{"formula": "an adatom of Au on free-standing monolayer MoS2 (2H) under 4% biaxial tension", "xc": "HSE", "remark": "not checked against measurements", "E_form (neutral, fcc Au reference) [eV]": 2.44}
{"formula": "the reaction Ni(EtCp)2* + H* → Ni(EtCp)* + EtCpH* on Si-terminated NiSi2(111)", "case": "EtCpH: 1-ethylcyclopentadiene", "xc": "optB88-vdW//rev-vdW-DF2", "remark": "this method puts whole depositions too far uphill", "reaction energy with each species adsorbed separately [eV]": -2.00}
{"formula": "adsorbed Al(CH3)3 on Mo(110) with preadsorbed F at 7.1 atoms/nm²", "case": "slab cell with a surface area of 1.12 nm²", "xc": "rev-vdW-DF2", "remark": "the layer rearranges into a higher form than its reference, and a lower one may exist", "d(Al_ads–Mo_surf), shortest [angstrom]": 2.68, "d(C_ads–Mo_surf), shortest [angstrom]": 2.55, "longest intra-adsorbate Al-C bond length [angstrom]": 2.02}
{"formula": "V_Ta at the Si-terminated (211) surface of CuAl2-type Ta2Si", "case": "lowest-energy surface reconstruction found within the (1×1) cell", "xc": "RPBE", "remark": "the same calculation in r2SCAN missed its lab check on pure metals' adatoms; a lower path may exist; a lower form of the defect may exist; uses lower magnetic states in which it wasn't relaxed; this form of the face wouldn't be stable in equilibrium", "migration energy barrier in the [-111] direction [eV]": 4.07, "total activation energy of diffusion (E_form + E_mig) in the [-111] direction, stoichiometric crystal at 300 °C [eV]": 5.32}
{"formula": "gaseous CHBr3", "case": "name: tribromomethane", "xc": "ωB97M-V//ωB97X-D3(BJ)", "Br 4p AO contribution to the excess-electron MO (optimized anion) [%]": 66, "C 2p AO contribution to the excess-electron MO (optimized anion) [%]": 23, "C 2s AO contribution to the excess-electron MO (optimized anion) [%]": 8, "r_rms of the extra electron's orbital in the relaxed anion [angstrom]": 2.1}
{"formula": "sublimation of 1/2 Nb2Cl10(s) to NbCl5(g)", "case": "molecular crystal, sp. gr. C2/m, Z(primitive) = 3", "xc": "r2SCAN-D4//rev-vdW-DF2", "remark": "the same calculation in rev-vdW-DF2 missed its lab check on differences between like compounds", "static sublimation energy without vibrational contributions [kJ mol⁻¹]": 71.4, "solid-to-gas enthalpy change at 298 K [kJ mol⁻¹]": 66.6}
{"formula": "NaSi6", "sg": "Cmcm", "case": "crystal structure from r²SCAN, cell edges a, b, c in order of increasing length", "xc": "r2SCAN + Boltzmann transport with a constant mean free path", "remark": "this method missed its lab check; so anisotropic that a polycrystal's value can lie far from the mean", "ordinary RH at 295 K (H ∥ a, low-field limit, negative if electron-like) [×10⁻¹⁰ m³/C]": -13.4, "295 K ordinary Hall coeff. (low field, B along b, − for electrons, + for holes) [×10⁻¹⁰ m³/C]": -4.99, "ordinary Hall coefficient R0 in the low-field limit (T = 295 K, H ∥ c, negative for electrons) [×10⁻¹⁰ m³/C]": -0.063, "295 K ordinary Hall coeff. (low field, avg. over directions, − for electrons, + for holes) [×10⁻¹⁰ m³/C]": -6.15}
{"formula": "LuOs2Si2", "sg": "I4/mmm", "xc": "r²SCAN", "remark": "not checked against measurements", "Sharvin conductance per unit area through the (001) plane [×10¹⁵ S/m²]": 0.689, "Sharvin conductance per unit area through the (100) plane [×10¹⁵ S/m²]": 0.596, "Sharvin conductance per unit area through the (110) plane [×10¹⁵ S/m²]": 0.565, "Sharvin conductance per unit area through the (101) plane [×10¹⁵ S/m²]": 0.621, "Sharvin conductance per unit area through the (111) plane [×10¹⁵ S/m²]": 0.574, "orientation-averaged ballistic conductance per unit area [×10¹⁵ S/m²]": 0.633}
{"formula": "the gas-phase dissociative electron attachment e⁻ + ZrCpBr → ZrCp⁻ + Br", "xc": "B2GP-PLYP-D3(BJ)//ωB97X-D3(BJ)", "remark": "not checked against measurements", "thermochemical threshold at 0 K [eV]": 4.47}
{"formula": "A15 GaMo3", "case": "structure optimized with r2SCAN", "xc": "LAK", "average carrier speed at the Fermi level [×10⁵ m/s]": 5.27}
{"formula": "ZrO2 in the monoclinic P21/c phase with Ge on 6.25% of cation sites, the dopants occupying adjacent cation planes in turn, planes perpendicular to the polar-phase b axis", "case": "Zr30Ge2O64 cell at its equilibrium lattice parameters", "xc": "r2SCAN+rVV10", "remark": "not checked against measurements", "B_VRH [GPa]": 204, "isotropic aggregate shear modulus, (GV + GR)/2 [GPa]": 86}
{"formula": "gas-phase dissociation TiCp(NH2)⁻ → Ti(NH2) + Cp⁻", "xc": "ωB97M-V//ωB97X-D3(BJ)", "remark": "not checked against measurements; a ground state's spin is unsure; spin-contaminated; more diffuse functions might bind the anion more; the ion is at best metastable", "dissociation energy at 0 K [eV]": 2.61}
{"formula": "tetragonal rutile O2Sn", "case": "Zn incorporated on the Sn sublattice neighboring Ta incorporated on the Sn sublattice, charge -1, atom: O with 1 Ta at 1.88 Å, 1 Sn at 2.04 Å and 1 Zn at 2.30 Å, 1.9 Å from the defect", "xc": "r2SCAN ΔSCF", "remark": "such values missed their lab check", "O 1s XPS chemical shift relative to the defect-free host [eV]": -0.54, "initial-state O 1s binding-energy shift with respect to the pristine crystal [eV]": -0.39, "ΔEB(O 1s) due to final-state effects (vs. the pristine host) [eV]": -0.15}
{"formula": "In-Ga-Zn oxide (amorphous, 1:1:4 metal atomic ratio)", "case": "Zn atom (bonded to 4 O; 2.55 Å from the defect) at interstitial H (charge -1; as a hydroxyl; nearest metals Zn at 2.5 Å, In at 2.5 Å, Zn at 2.6 Å, Zn at 2.6 Å and In at 2.7 Å)", "xc": "r²SCAN", "remark": "not checked against measurements; a learned potential made the glass; it may ionize in a larger cell; metals trap two of the electrons, and in HSE06 such forms are almost never as stable as charge +1; includes a lasting rearrangement of the glass; without the cell's charged background, about 0.2 eV higher per unit of positive charge; with the core hole its sign may differ", "initial-state ΔBE(Zn 1s) vs. the Zn mean in the defect-free film [eV]": 0.27, "initial-state zinc 1s core-electron binding energy minus that of the same atom without the defect [eV]": 0.01}
{"formula": "(001)-(2×1) surface of Si0.5Ge0.5 strained to silicon (−2.0%), hydrogen-terminated away from the reaction site", "case": "reaction Ge2H6(g) → GeH3* + GeH3* (dissociative adsorption; GeH3 goes to the Si atom and GeH3 to the Ge atom) at the two atoms of one dimer (bare Si and bare Ge), in-plane supercell area 2.36 nm²", "xc": "transition-state theory on RPBE//r2SCAN+rVV10", "remark": "r2SCAN+rVV10 missed its lab check on barriers; a lower path may exist; one random arrangement of the alloy", "log10 of the reaction rate per free site in s⁻¹ from the gas at 1 Torr and 400 °C": -4.8, "log10 of the reaction rate per free site in s⁻¹ from the gas at 1 Torr and 600 °C": -3.3, "log10 of the reaction rate per free site in s⁻¹ from the gas at 1 Torr and 800 °C": -2.2, "log10 of the reaction rate per free site in s⁻¹ from the gas at 1 Torr and 1000 °C": -1.5}
{"formula": "oxygen vacancy near the a-Al2O3/a-In3GaZn2O8 interface", "case": "d = 2.6 Å from interface 1 into a-In3GaZn2O8, first shell 3 In / 1 Zn", "xc": "HSE", "remark": "one site in one model; a metastable level; the glass itself may hold the carrier; not converged with the cell's size; this method missed its lab check", "+1/0 trap level above the valence band edge of amorphous In3GaZn2O8 [eV]": 2.02, "(+1/0) charge transition level below the CBM of amorphous In3GaZn2O8 [eV]": 0.25, "+1/0 trap level above the valence band edge of amorphous Al2O3 [eV]": 1.86, "(+1/0) charge transition level below the CBM of amorphous Al2O3 [eV]": 3.58}